Simulation summary

Task: estimate the r²SCAN+rVV10 result for an inhibitor layer of acetic acid (bound by AcOH → C2H3O2* + ½ H2) on clean (111) facet of Cu (1.48 nm² periodic slab, molecular surface concentration 0.7 nm⁻²).
Answer: mean oxygen-copper bond length to the surface 1.96 Å, mean net Bader charge of the largest adsorbed fragment per molecule -0.65 e and change in the cell's dipole moment from the uninhibited surface (positive if its positive end points outward) 0.26 e Å

Q: What does PBEsol ΔSCF on r²SCAN geometries give for F<sub>O</sub> in HZO [Pc] (polar orthorhombic phase, Hf and Zr in alternate (001) planes, charge -1, on the O site with 2 Zr at 2.03 to 2.16 Å and 1 Hf at 2.13 Å, atom: F with 2 Zr at 2.21 to 2.24 Å, 1 Hf at 2.26 Å and 6 O at 2.44 to 2.84 Å, part of the defect) (remark: such values missed their lab check, which had only other elements)?
A: The F 1s XPS chemical shift vs. F on the O site (q = +1) is -0.45 eV.

Task: estimate the r²SCAN+rVV10 result for EtSH adsorbed on bare α-quartz SiO2(0001), closed by siloxane bridges (molecular adsorption, coverage 0.70 nm⁻²) (remark: not checked against measurements).
Answer: adsorption energy E<sub>ads</sub> (negative = exothermic) -0.30 eV

Q: What does r²SCAN+rVV10 give for wurtzite AlN with Ca on 8.33% of the cation sites and Zr on 8.33% of the cation sites ((0001) film at -2% biaxial strain, one quasi-random Al40Ca4Zr4N48 cell) (remark: this method missed its lab check)?
A: The ion-clamped dielectric constant perpendicular to c is 4.67 and the high-frequency relative permittivity ε<sub>∞</sub> along c is 4.90.

Q: What does r²SCAN+rVV10 give for a short-circuited W(110)/wurtzite GaN(0001)/W(110) capacitor (8 cation planes thick, bcc W strained to fit the film, single domain) (remark: not checked against measurements; an interface reacted; a band edge is near the Fermi level in r2SCAN+rVV10, so carriers may spill into the film)?
A: The polarisation perpendicular to the film for its central atomic structure at E = 0, relative to the h-BN-like layered phase is 136.3 μC cm⁻² and the D-field in the middle of the film is 139.4 μC cm⁻².

Task: estimate the optB88-vdW//rev-vdW-DF2 result for the reaction Ti(N(CH3)2)4* + H* → Ti(N(CH3)2)3* + HN(CH3)2* on Al-terminated Al3Ti(110) (remark: the same calculation in rev-vdW-DF2 missed its lab check; only an estimate, as no saddle converged).
Answer: transition-state energy relative to the separately adsorbed reactants 0.95 eV

Q: What does DD-RSH-CAM give for Br<sub>Se</sub> in monoclinic arsenic selenide [P2<sub>1</sub>/c] (4e Wyckoff site, 2 As neighbours, mean distance 2.43 Å) (remark: this method missed its lab check)?
A: The E(0/+) - E<sub>VBM</sub> is 1.16 eV, the E<sub>CBM</sub> - E(0/+) is 1.02 eV, the E(−/0) - E<sub>VBM</sub> is 1.44 eV and the E<sub>CBM</sub> - E(−/0) is 0.75 eV.

Task: estimate the HSE06 on r²SCAN geometries result for a Ga atom (bonded to 4 O at 1.81 to 1.92 Å) in amorphous ternary oxide containing gallium and zinc in a mole ratio of 1 to 2 (pristine structure from quench run 2) (remark: such values missed their lab check; a learned potential made the glass).
Answer: ⁷¹Ga quadrupolar coupling constant C_Q 22.5 MHz

Task: estimate the HSE06+rVV10 on r²SCAN+rVV10 geometries result for Sc single atom + 21.8° 5/7 tilt GB (B-B bonds) in free-standing h-BN monolayer (remark: not checked against measurements; assumes that the spin changes freely).
Answer: crossing barrier from the upper face to the lower face, with the landed adatom as initial state 2.98 eV and bottom-to-top penetration barrier (E<sub>b</sub>) from the as-landed adsorbed state 3.45 eV

Task: estimate the PBE0-D3(BJ)/SMD//B3LYP-D4 result for the formation of [SiH<sub>2</sub>(OH)(OBH<sub>3</sub>)]⁻ and H<sub>2</sub>O from [SiH<sub>2</sub>(OH)(BH<sub>3</sub>)]⁻ and H<sub>2</sub>O<sub>2</sub> in aqueous solution (undissociated species, c = 1 mol/L, pure H2O as implicit solvent only) (remark: checked against only a few measurements).
Answer: Gibbs free energy change for the reaction at 25 °C -457.5 kJ/mol

Task: estimate the CCSD(T)//ωB97X-D3(BJ) result for the reaction Ni(CO)<sub>4</sub>(g) + e⁻ → Ni(CO)<sub>3</sub>⁻(g) + CO⁺(g) + e⁻ (remark: not checked against measurements).
Answer: 0 K thermochemical limit for the reaction 14.24 eV

Q: What does scalar-relativistic CCSD(T) give for an isolated neutral Mg–Rb atom pair (spin-polarized (unrestricted), lowest state found) (remark: unlike r2SCAN's)?
A: The net unpaired electron count at an internuclear distance of 0.7 Å is 1.